Calculated properties

r2SCAN+rVV10 run on AlCrO3 (R-3) finished: crystallographic density Dx = 4.67 g cm⁻³, E_hull (compound itself excluded from the hull) = 17 meV per atom, atomisation energy per atom = 6.12 eV per atom